Computed values

At the transition-state theory on optB88-vdW//r2SCAN+rVV10 level, the reaction O-H* + AlMe2(OiPr) → O-AlMe(OiPr)* + CH4 (AlMe2(OiPr) = isopropoxodimethylaluminium) on methylated amorphous SiO2 (a model of SiOCH), with 2.8 Si-CH3 and 1.4 OH per nm² (1.45 nm² cell, gas at 10 Pa) (remark: r2SCAN+rVV10 missed its lab check on sticking probabilities; one patch of a glass that a learned potential made; the slab may have a lower form; with estimated vibrations) shows a decadic logarithm of the rate coefficient in s⁻¹ for reaction out of the adsorbed state at 250 °C of 8.0.

According to PW6B95-D3(BJ)//ωB97X-D3(BJ), RhCl(PF3)2 + SiH2Cl2 → RhH(SiHCl2)Cl(PF3)2 (gas phase, oxidative addition) (remark: the same calculation in ωB97M-V missed its lab check on transition metals' reaction enthalpies) has a ΔrH(298 K) of -93.1 kJ mol⁻¹.

At the rev-vdW-DF2 on r2SCAN+rVV10 geometries level, the reaction Si-F + HCl → Si-Cl + HF of one molecule with one Si-F bond in FSG dielectric (SiOF) with [F] = 7 at.% (Si36F8O68) (mean over 3 typical bonds) (remark: barely checked against measurements; the glass is a bond-switching model; probably about 0.2 eV too low, to judge by coupled cluster on molecules) shows a ΔE‡ (relative to the separated gas molecule and glass) of 1.51 eV and a transition-state energy above the molecule's lowest state beside the bond of 1.83 eV.

According to DD-r2SCAN, silver on the gallium site (Ag_Ga) in wurtzite gallium(III) nitride [P63mc, No. 186] (net spin 1 μB at charge -1 and 0 μB at charge -2, in a metastable form at charge -1) (remark: such values missed their lab check) has a vertical PL energy, conduction band electron captured by the defect at q = -1 of 1.13 eV, a vertical absorption energy for exciting an electron from the defect at charge -2 to the conduction band of 2.06 eV, an Eem for hole capture at q = -2 (vertical, if radiative) of 1.64 eV and a vertical optical transition energy for hole ionization at q = -1 of 2.56 eV.

At the CCSD(T)//ωB97X-D3(BJ) level, the gas-phase dissociative electron attachment e⁻ + InH2(tBu) → InH(tBu)⁻ + H (remark: not checked against measurements) shows a reaction threshold energy from thermochemistry at 0 K of 1.48 eV.

At the optB88-vdW//rev-vdW-DF2 level, SiIOC(CH3)(CHC(CH3)(O)) on NiSi(111), mixed Ni/Si termination (remark: the same calculation in rev-vdW-DF2 missed its lab check) shows a formation energy against CH4(g), H2O(g), SiH4(g), HI(g) and H2(g) of 1.54 eV.

According to HSE06 ΔSCF, an Al atom (bonded to 3 O at 1.78 to 1.88 Å and 1 N at 1.89 Å; 3.5 Å from the defect's centre; 0.9 Å into the amorphous Al2O3 from the interface at the N face (000-1) of Al0.25Ga0.75N) at an O vacancy (charge +2; 2.9 Å into the amorphous Al2O3 from the interface at the N face (000-1) of Al0.25Ga0.75N) in a stack of Al2O3 on (0001)-oriented Al0.25Ga0.75N (remark: atoms' shifts narrowly missed their lab check; one small model of the interface; the glass has partly ordered; includes a wider rearrangement of the stack; atoms move off their sites; the frozen core made Al's shifts 12% off in test molecules; includes this model's interface dipole) has a ΔBE(Al 2p) vs. the interior average of defect-free Al0.25Ga0.75N of 2.51 eV.

According to transition-state theory on r2SCAN+rVV10, pentakis(dimethylamido)tantalum adsorbed on a full inhibitor layer of (dimethylamino)trimethylsilane (bound by SiMe3(NMe2) → SiC5H14N* + ½ H2; 1.9 per nm²) on bare Ru(0001) (1.57 nm² cell, gas at 10 Pa) (remark: not checked against measurements; with estimated vibrations) has a log10 θ_mol,eq (fractional, non-reactive) at 250 °C of -10.5.

At the r2SCAN+rVV10//rev-vdW-DF2 level, the reaction of adsorbed MoOCl4 with adsorbed SiH3 to form adsorbed MoOCl3 and SiH3Cl on Mo(321) (remark: this method puts whole depositions too far uphill) shows a reaction energy at infinite separation of the adsorbed species of 0.20 eV.

According to DFT-LDA, polar orthorhombic (Pca21) HfO2 with Zr on 75% of the cation sites, with the dopants filling adjacent cation planes in turn, normal to the polar phase's b axis (stress-free, Zr24Hf8O64 cell, uniform polarization reversal through the tetragonal structure) (remark: the same calculation in r2SCAN+rVV10 missed its lab check; real films switch at far lower fields) has an intrinsic Ec from the steepest slope of the path (forward) of 12.9 MV/cm and an intrinsic switching field from the maximum slope of the energy path, backward of 12.9 MV/cm.

According to r2SCAN meta-GGA, beryllium on the aluminum sublattice at the γus configuration for (111) slip by 1/6[11-2] in cubic Al (aluminum) [Fm-3m, No. 225] has a dNN(Be), site closest to fault plane of 2.693 Å, a shortest bond length of Be in the bulk-like region away from the fault of 2.768 Å and a defect relaxation volume away from the fault, in the bulk-like region of -6.4 Å³.

According to r2SCAN meta-GGA, the O-site N dopant in low-density a-InGaZnO4 (4.75 g/cc) (at an O site originally bonded to Ga at 1.86 Å, Ga at 1.89 Å, In at 2.23 Å, Fermi level at the conduction band minimum, against ½N2 and ½O2) (remark: a learned potential made the glass; not checked against measurements, and a related check on crystals missed; one site in one model; includes a lasting rearrangement of the glass) has a defect formation energy, q = +1 of 5.27 eV.

According to optB88-vdW//rev-vdW-DF2, the reaction Sc(MeCp)3* → Sc(MeCp)2* + (MeCp)* on Al/Sc-terminated Al3Sc(111) (remark: the same calculation in rev-vdW-DF2 missed its lab check; only an estimate, as no saddle converged) has an activation energy from the adsorbed reactant of 0.84 eV and an Ea,app (from the gas-phase reactant) of -0.87 eV.

At the B2GP-PLYP-D3(BJ)//ωB97X-D3(BJ) level, gaseous ZnMe(nBu) (name: butyl(methyl)zinc) shows an IP_vert of 8.83 eV.

According to PBE0-D3(BJ)/SMD//B3LYP-D4, the aqueous cleavage of the Si-N bond of Si(NH2)2-NH in the ring Si(NH2)2NH(SiH2NH)2 (a cluster model of silicon nitride) by HF with H3O⁺ (3 further explicit waters, etchant at 1 mol/L, its parts already together, associative path) (remark: this method missed its lab check) has a reactant-complex free energy at 25 °C, referenced to the free reactants of -36.5 kJ mol⁻¹, a Gibbs free energy of the first transition state (Si-F bond formation) relative to the separated reactants at 25 °C of -15.7 kJ mol⁻¹, a ΔG(INT1, adduct) at 25 °C relative to separated reactants of -83.0 kJ mol⁻¹, a Gibbs energy of the Si–O bond-forming transition state (TS2) at 25 °C measured from the reactants at infinite separation of -59.3 kJ mol⁻¹, a G(INT2, adduct) − G(separated reactants) at 25 °C of -78.7 kJ mol⁻¹ and a relative free energy of TS3 (2 H transfers, 25 °C, isolated reactants = 0) of -62.2 kJ mol⁻¹.

According to ωB97M(2)//PBE0-D3(BJ), the gas-phase reaction SiH3(NSi2H6) + NH3 → SiH3(NH2) + disilazane (NSi2H6: disilylamido) (remark: not checked against measurements; the barrier from the reactants' complex may be much higher) has an enthalpy of activation at 298 K (one step, relative to separated reactants) of 122.4 kJ mol⁻¹.